With transition-state theory on HSE06-D3(BJ)//r2SCAN+rVV10, we obtain for the reaction O-H* + AlMe2(OiPr) → O-AlMe2* + iPrOH (AlMe2(OiPr) = isopropoxodimethylaluminium) at a full inhibitor layer of (dimethylamino)trimethylsilane (bound by SiMe3(NMe2) + H* → SiC3H9* + C2H7N; 2.8 per nm²), less one molecule per cell, on OH-terminated amorphous SiO2 (4.1 OH nm⁻²) (1.45 nm² cell, gas at 10 Pa) (remark: not checked against measurements; one patch of a glass that a learned potential made; the slab has a lower form; with estimated vibrations) a Arrhenius activation energy of desorption of the gaseous product (250 °C) of 0.52 eV and a log10 of the rate constant of desorption of the gaseous product in s⁻¹ (250 °C) of 12.0.

With transition-state theory on r2SCAN+rVV10, we obtain for the reaction O-H* + HfCp(OMe)3 → O-Hf(C5H5)(OMe)2* + MeOH (HfCp(OMe)3 = (cyclopentadienyl)trimethoxohafnium) on β-Si3N4(0001) surface terminated with 6.0 OH nm⁻² and 6.0 NH nm⁻² (1.50 nm² cell, gas at 10 Pa) (remark: not checked against measurements; the slab has a lower form) a Arrhenius activation energy of desorption of the gaseous product (250 °C) of 0.61 eV, a log10 of the prefactor of desorption of the gaseous product in s⁻¹ (250 °C) of 17.4 and a log10 of the rate constant of desorption of the gaseous product in s⁻¹ (250 °C) of 11.6.

Calculations on the reaction Ru(CO)3(dmbd·H)* + H2 → RuH(CO)3* + dmbd·H2 on amorphous Ta2O5 with 4.7 OH per nm², carrying the product of O-H* + Ru(dmbd)(CO)3 → O-Ru(CO)3(dmbd·H)* (1.27 nm² cell, gas at 10 Pa) with transition-state theory on rev-vdW-DF2//r2SCAN+rVV10 (remark: not checked against measurements; one patch of a glass that a learned potential made; the precursor's own reaction is doubtful; the slab has a lower form) yield a Arrhenius activation energy of desorption of the gaseous product (250 °C) of 0.67 eV and a log10 of the rate constant of desorption of the gaseous product in s⁻¹ (250 °C) of 11.7.

Calculations on the reaction O-H* + Hf(NMe2)4 → O-Hf(NMe2)3* + HNMe2 (Hf(NMe2)4 = tetrakis(dimethylamido)hafnium) at a full inhibitor layer of pyridine (bound by pyridine + H* → C5H6N*; 1.4 per nm²), less one molecule per cell, on OH-terminated amorphous TiO2 (4.1 OH nm⁻²) (1.46 nm² cell, gas at 10 Pa) with transition-state theory on r2SCAN+rVV10 (remark: not checked against measurements; one patch of a glass that a learned potential made; with estimated vibrations) yield a Arrhenius activation energy of desorption of the gaseous product (250 °C) of 1.33 eV, a log10 of the prefactor of desorption of the gaseous product in s⁻¹ (250 °C) of 18.0 and a log10 of the rate constant of desorption of the gaseous product in s⁻¹ (250 °C) of 5.2.

With transition-state theory on r2SCAN+rVV10, we obtain for the reaction [C2H5O]* + Ru(tmm)(CO)3 → [C2H5O]Ru(tmm)(CO)2* + CO (Ru(tmm)(CO)3 = tricarbonyl(trimethylenemethane)ruthenium) at a full inhibitor layer of ethanol (bound by EtOH → C2H5O* + ½ H2; 5.7 per nm²), less one molecule per cell, on pristine Ru(0001) (1.57 nm² cell, gas at 10 Pa) (remark: not checked against measurements; with estimated vibrations) a Arrhenius activation energy of desorption of the gaseous product (250 °C) of 0.66 eV, a log10 of the prefactor of desorption of the gaseous product in s⁻¹ (250 °C) of 14.6 and a log10 of the rate constant of desorption of the gaseous product in s⁻¹ (250 °C) of 8.3.

With transition-state theory on optB88-vdW//r2SCAN+rVV10, we obtain for the reaction OH* + triazole → C2H2N3* + H2O (triazole = 1,2,4-triazole) on OH-terminated amorphous Al2O3 (7.2 OH nm⁻²) (1.11 nm² cell, gas at 10 Pa) (remark: not checked against measurements; one patch of a glass that a learned potential made; other bonds change too; the slab has a lower form) a Arrhenius activation energy of desorption of the gaseous product (250 °C) of 0.61 eV and a log10 of the rate constant of desorption of the gaseous product in s⁻¹ (250 °C) of 10.9.

With transition-state theory on rev-vdW-DF2//r2SCAN+rVV10, we obtain for the reaction [C4H4N]* + HfCp(NMe2)3 → NMe2* + [C4H4N]Hf(C5H5)(NMe2)2 (HfCp(NMe2)3 = (cyclopentadienyl)tris(dimethylamido)hafnium) at a full inhibitor layer of pyrrole (bound by pyrrole + OH* → C4H4N* + H2O; 3.3 per nm²) on OH-terminated amorphous HfO2 (6.7 OH nm⁻²) (1.19 nm² cell, gas at 10 Pa) (remark: not checked against measurements; one patch of a glass that a learned potential made; with estimated vibrations) a Arrhenius activation energy of desorption of the gaseous product (250 °C) of 0.86 eV and a log10 of the rate constant of desorption of the gaseous product in s⁻¹ (250 °C) of 12.9.

With transition-state theory on optB88-vdW//r2SCAN+rVV10, we obtain for the reaction [C2H6N]* + Ru(dmbd)(CO)3 → [C2H6N]Ru(dmbd)(CO)2* + CO (Ru(dmbd)(CO)3 = tricarbonyl(2,3-dimethylbutadiene)ruthenium) at a full inhibitor layer of bis(dimethylamino)dimethylsilane (bound by SiMe2(NMe2)2 → SiC4H12N* + C2H6N*; 1.1 per nm²), less one molecule per cell, on bare TiN(100) (1.78 nm² cell, gas at 10 Pa) (remark: not checked against measurements; with estimated vibrations) a Arrhenius activation energy of desorption of the gaseous product (250 °C) of 0.30 eV and a log10 of the rate constant of desorption of the gaseous product in s⁻¹ (250 °C) of 12.8.

Calculations on the reaction Si-H* + Si2H6 → Si-SiH3* + SiH4 on Si(110), with one H on each top Si atom (1.25 nm² cell, gas at 10 Pa) with transition-state theory on ωB97M-V//r2SCAN+rVV10 (remark: not checked against measurements) yield a Arrhenius activation energy of desorption of the gaseous product (250 °C) of 0.08 eV and a log10 of the rate constant of desorption of the gaseous product in s⁻¹ (250 °C) of 12.5.